Simulation summary

## α-cristobalite SiO2(101) slab terminated by 4.9 single Si–OH groups per nm² of surface, etch step (*O)3ZrF + HF(g) → (*O)2ZrF2···*OH (HF adding across the Zr-O back bond; Zr in place of the reacting Si atom), 1.63 nm² cell
r2SCAN+rVV10 results
Zr-F distance at the transition state (a bond that the reaction forms): 2.25 Å
O-H distance at the transition state (a bond that the reaction forms): 1.35 Å
scissile F–H bond length in the transition structure: 1.06 Å